Calculated properties

* aqueous [Mn(C2H7NO)2(H2O)2]²⁺, distorted octahedral, sextet, ligand bound by 2 alcohol OH and 2 amine N, protonated at coordinated alcohol O ×2; ligand, in any protonation state: ethanolamine: ωB97M-V/SMD//B3LYP-D4 with no outer waters intrinsic atomic orbital (IAO) charge of the Mn atom 1.43 e, mean intrinsic atomic orbital charge per ethanolamine ligand 0.20 e, mean IAO charge of the aqua ligands 0.08 e, IAO partial charge of the most positively charged hydrogen atom 0.435 e, integrated spin density on Mn 4.80